First-principles data

With PBEsol on rescaled r2SCAN geometries, we obtain for an isolated [100] wire in vacuum, 1.19 nm in diameter, of cubic TiN (Fm-3m) (wire stoichiometry Ti25N25, 50 atoms in the 1D unit cell) a Fermi-level DOS per atom of 0.482 states/(eV atom). With r²SCAN, we obtain for an isolated [100] wire in vacuum, 1.21 nm in diameter, of cubic NiSi2 (Fm-3m) (wire stoichiometry Ni16Si32, 48 atoms in the 1D unit cell) a Fermi-level DOS per atom of 0.272 states/(eV atom). Calculations on randomly placed interstitial H atoms in Mo (Im-3m) (12.0 per 100 lattice sites) with GGA-PBEsol yield a Fermi-level DOS per atom of 0.69 states/(eV atom). Calculations on an isolated [111] wire in vacuum, 0.77 nm in diameter, of cubic Au (Fm-3m) (periodic cell containing 19 atoms) with PBEsol + non-self-consistent spin-orbit coupling on rescaled r2SCAN geometries (remark: partly reconstructed from the ideal cut) yield a Fermi-level DOS per atom of 0.372 states/(eV atom).